First-principles data

Calculations on gaseous VCl3(OSiMe3) (name: trichloro(trimethylsiloxo)vanadium) with ωB97M-V//ωB97X-D3(BJ) yield a V 3d character of the orbital vacated on vertical ionization of 68 %, a Cl 3p character of the orbital vacated on vertical ionization of 24 %, a fraction of the vertically ionized orbital outside the occupied free-atom shells of 4 % and an RMS radius of the orbital vacated by vertical ionization of 1.4 angstrom.